DFT results

Formula & Space group & System & Method & Remark & Isotropic hyperfine parameter a for zirconium-91 [MHz] \\
\hline
monoclinic zirconia & P2₁/c, No. 14 & V_{Zr}, charge -3, spin 1/2, about C1 symmetry, nucleus: Zr with 7 O at 2.06 to 2.28 Å, 4.08 Å from the atom with the most spin & HSE & this charge is never the stable one; the isotropic part is numerically unsure by about 3 MHz; the isotropic part lacks core polarization & -10.6 \\
HfZrO4 & Pc & N on O's site, polar orthorhombic phase, Hf and Zr in alternate (001) planes, charge +2, spin 1/2, on the O site with 2 Hf and 1 Zr at a mean 2.11 Å, about C1 symmetry, nucleus: Zr with 6 O at 2.05 to 2.23 Å and 1 N at 2.22 Å, 2.22 Å from the atom with the most spin & PBEsol on HSE06 geometries & the isotropic part is numerically unsure by about 3 MHz; the isotropic part lacks core polarization & 5.99 \\